Simulation summary

crystal, symmetry, case, theory, remark, result
V2MoS6, No. 12, "nanosheet, layer count 2", HSE12s, -, calculated band gap 0.0 eV
Sc4PtIn3, No. 123, "neutral In antisite on the Pt site, 32-atom supercell", GGA-PBEsol, -, DOS within ~0.4 eV of E_F 0.843 states/eV per atom
Hf3TiS5Se3, Cm, "Br substituting for Se (next to 2 Hf and 1 Ti), 1 in 9", HSE06+D3(BJ), doubtful: it includes the strain energy of another functional's geometry, substitution energy E_sub -0.3 eV
Cd2Zn5HgS2Te6, No. 38, -, PBEsol+D3, -, hole effective mass m_h* harmonically averaged over directions 0.176 m_0
RhCo3, No. 194, "Ir replacing Co, substitution level 1/18", optB88-vdW, -, DOS within ~0.4 eV of E_F 1.274 states/eV per atom; spin polarization around the Fermi energy -4.99 %; total spin moment per cell 29.5 Bohr magnetons; largest on-site spin moment 1.619 Bohr magnetons
TiPt4Pd3Si8, No. 6, "neutral Si antisite on the Pt site (site 4 of 4), relative to the pure elements, supercell of 32 atoms", optPBE-vdW, doubtful: it includes the strain energy of another functional's geometry, formation energy E_f 2.8 eV
AgAl5, No. 164, "Pb replacing Al (site 1 of 3), substitution level 1/20", DFT-LDA, -, substitution energy E_sub 1.4 eV
MgNiSi3, No. 12, "Cu replacing Ni, substitution level 1/10", HSE06 hybrid DFT, -, DOS within ~0.4 eV of E_F 0.193 states/eV per atom
RuCu2Al3, P4/mmm, -, HSE06 hybrid DFT, -, calculated band gap 0.0 eV
Na2ZrTeO6, No. 148, "Ta replacing Zr, substitution level 1/4", MGGAC, -, reflectivity at 589 nm 7.296 %; refractive index n (λ = 589 nm) 1.735; k (589 nm) 0.076; refractive index n (λ = 193 nm) 2.037; k (193 nm) 1.120
CaP4, P21/c, "(010) surface, 7.7 Å film", DFT-LDA, -, ionisation energy 4.5 eV
CuGe2P3, Imm2, "neutral P interstitial, 30-atom cell, from the pure elements", DFT-LDA, doubtful: it includes the strain energy of another functional's geometry, formation energy E_f 2.4 eV
W3MoS4Te4, No. 8, "nanosheet, 1 ML", HSE06 hybrid DFT, -, calculated minimum direct band gap 1.783 eV
Rb2HgGeSe4(100), No. 82, slab thickness = 3.9 Å, HSE06 hybrid DFT, -, ionisation energy 5.8 eV
TiV6Mo5, No. 65, -, vdW-DF3-opt2, doubtful: it includes the strain energy of another functional's geometry, E_form -0.1 eV per atom
Zr2BTe, P63/mmc, -, GGA-PBEsol, -, volume per atom 19 Å³ per atom